r2SCAN+rVV10 gives the (0001) AlGeSiTe surface in P-3m1 a VBM depth below vacuum of 4.84 eV.
r2SCAN0 gives parawollastonite (calcium metasilicate) a calculated E_g (direct) of 7.88 eV, a crystallographic density D_x of 2.95 g/cm³ and a decomposition energy ΔE_d (compound minus competing phases) of -29 meV/atom. In experiments on it, the density is 2.92 g/cm³ (wollastonite-2M, calculated from X-ray cell).
DFT (r2SCAN) predicts that Y2Mn3Ni in R-3m has an E_form of -0.13 eV per atom.
r2SCAN+U gives BaMo2O4 in P21212 a crystallographic density D_x of 5.99 g/cm³ and a decomposition energy ΔE_d (compound minus competing phases) of 56 meV/atom.
DFT (r2SCAN) predicts that Fe2VGe in Fm-3m has a bulk modulus B_0 of 182 GPa.
DFT (r2SCAN) gives the (116) surface of ZrMn2Fe6 in I41/amd a γ_surf of 2.04 J/m2.
DFT (r2SCAN) predicts that AlNb3O6 in P6322 has a crystallographic density D_x of 6.08 g/cm³, a decomposition energy ΔE_d (compound minus competing phases) of 62 meV/atom and an energy of cohesion of 6.70 eV per atom.
r2SCAN+rVV10 predicts that NiCu4P2 in P63cm has a crystallographic density D_x of 7.56 g/cm³, a decomposition energy ΔE_d (compound minus competing phases) of 95 meV/atom, an energy of cohesion of 4.17 eV per atom and a DOS at the Fermi level of 0.50 per eV per atom.
DFT (r2SCAN) predicts that CrFeGe in Pbcm has an E_form of 0.04 eV per atom.
DFT (r2SCAN) gives Mg2Al2O5 in C2/m a decomposition energy ΔE_d (compound minus competing phases) of 36 meV/atom and an energy of cohesion of 5.91 eV per atom.
DFT (r2SCAN) predicts that ordered Hf0.5Ti0.5Fe2 in F-43m has a shear modulus G of 92 GPa and a tensile modulus of 230 GPa.
DFT (r2SCAN) gives YSc5Fe10Be2 in Imm2 a shear modulus G of 55 GPa and a tensile modulus of 141 GPa.
r2SCAN+rVV10 gives ScIn5S4 in P3m1 an E_form of -0.79 eV per atom.
r2SCAN+U gives Ca4V3O7 in R-3m a net magnetic moment μ of 0.00 μ_B/atom.
PBEsol+DMFT at 600 K with a fixed double counting, paramagnetic predicts that Sc2Fe3Ge2Si3 in P4/mnc (double counting: fixed, kelvin: 600) has a band gap of the paramagnetic state from DMFT of 0.0 eV, a DMFT mass enhancement of 1.30, a linear specific-heat coefficient γ (DMFT, per f.u.) of 14.1 mJ/(mol K²), a largest long-time local moment (z component, paramagnetic DMFT) of 0.23 Bohr magnetons and a largest equal-time local moment along one axis in DMFT of 1.68 Bohr magnetons.
DFT (r2SCAN) predicts that InGeRuO6 in P-31c has a crystallographic density D_x of 6.42 g/cm³, a decomposition energy ΔE_d (compound minus competing phases) of -10 meV/atom and an energy of cohesion of 4.83 eV per atom.
r2SCAN+rVV10 gives BiP2O6F in P-1 a crystallographic density D_x of 5.00 g/cm³, a decomposition energy ΔE_d (compound minus competing phases) of -3 meV/atom and an energy of cohesion of 5.03 eV per atom.
hybrid DFT (HSE06) predicts that BeSiO3 in C2/m has a calculated E_g (direct) of 7.77 eV.
DFT (r2SCAN) predicts that LiHoCdP2 in P2/m has a crystallographic density D_x of 5.73 g/cm³ and a decomposition energy ΔE_d (compound minus competing phases) of 52 meV/atom.
DFT (r2SCAN) gives Sc3NbN4 in P63/mmc an E_form of -2.03 eV per atom.
DFT (r2SCAN) predicts that CaC2As2 in Pm has a cell volume per atom of 17.5 Å3/atom.
DFT (PBEsol) gives Co4Pd6Pt4Be in I4/mmm (remark: the magnetic order is undecided) a maximum on-site magnetic moment of 1.85 Bohr magnetons, a net magnetization of 0.51 T and a magnitude of the spin polarization at the Fermi level of 24 %.
DFT (r2SCAN) gives Ta3B in P4/mbm a calculated energy gap of 0.00 eV.
DFT (r2SCAN) predicts that LaCo3Ga2 in P6/mmm has a cell volume per atom of 15.8 Å3/atom.
DFT (r2SCAN) predicts that LiV2O4 spinel (element: Li) has a mean lithium binding energy at interstitial sites of 2.06 eV, an average lithium insertion voltage of 2.06 V, a volumetric strain ΔV/V_0 due to filling with Li of 0.5 %, an energy above competing phases after full Li insertion of 38 meV/atom and a max. Li insertion strain (fully filled) of 0.20 %.
DFT (r2SCAN) predicts that SrSn2Se5 in C2/c has a crystallographic density D_x of 5.16 g/cm³, a decomposition energy ΔE_d (compound minus competing phases) of 54 meV/atom and an energy of cohesion of 3.48 eV per atom.
DFT (r2SCAN) gives the (20-1) facet of bismuth dioxide (BiO2) in C2/c a γ_surf of 0.88 J/m2.
DFT (r2SCAN) predicts that ScHf2N in Immm has an E_form of -0.97 eV per atom.
r2SCAN+DMFT at 600 K with a fixed double counting predicts that Sr2Fe3RuSi4 in P1 (double counting: fixed, bands: r2scan, kelvin: 600) has a proportion of states on the magnetic ions at the poorer edge of the DMFT band gap, defined as 0 if the gap is absent or set by a broad band of 0.00 %.
DFT (r2SCAN) predicts that Ba3Sc2Cr2P2O5 in I4/mmm has an E_form of -2.53 eV per atom.
DFT (r2SCAN) predicts that Zn3ZrS5 in Pmma has a calculated E_g (direct) of 1.29 eV.
r2SCAN+U gives FeMoO4 in P21212 an E_form of -1.83 eV per atom. Experimentally, FeMoO4 (phase not stated) has a formation enthalpy of -257 kcal/mol (298 K).